DFT results

At the DFT-r2SCAN level, Sc₃TeSe₂ (space group Immm, #71) shows an electrons per atom (filled shells, Sc 3d) of 2.0, a band centre from the Fermi level (filled shells, Sc 3d) of -3.05 eV, an electrons per atom (filled shells, Te 5s) of 1.7, a band centre from the Fermi level (filled shells, Te 5s) of -13.04 eV, an electrons per atom (filled shells, Te 5p) of 4.7 and a band centre from the Fermi level (filled shells, Te 5p) of -4.59 eV.

According to DFT-r2SCAN, LiLuSiO₄ (space group Pnma, #62) has a distance to the next valence band of 0.00 eV.

According to DFT-r2SCAN, Cu6GaAl (space group P-6m2) has a nearest neighbours (Cu–Cu) of 2.56 Å, a nearest neighbours (Cu–Al) of 2.58 Å and a nearest neighbours (Cu–Ga) of 2.58 Å.

According to DFT-HSE06, (NH₄)₂Nd₂(CO₃)(C₂O₄)₃·2H₂O (space group P1̄, #2) (remark: 4f levels left out) has a calculated least direct gap of 5.08 eV.